First-principles data

Q: What does PW91 give for HfZr(11-20) (P-6m2) (film thickness 7.9 Å) (remark: doubtful)?
A: The density of electronic states g(E) within roughly 0.2 eV on either side of the Fermi level is 0.929 states/eV per atom.